Simulation summary

| compound | space group | functional | result |
|---|---|---|---|
| Sc2Ni2Hg | Cmmm | DFT-r2SCAN | volume 17 Å³ per atom |
| Ti₂CrRh (101) surface | P4/mmm, tetragonal | DFT-r2SCAN | γ_surf 2.4 J/m² |
| selenium hexafluoride | R3̄, rhombohedral | optB86b-vdW | calculated density 3.29 g/cm^3; energy above the lowest-energy combination of other phases -374 meV per atom |
| La₃Pt₄Zn₇ (001) surface | C2/m, monoclinic | DFT-r2SCAN | γ_surf 0.9 J/m² |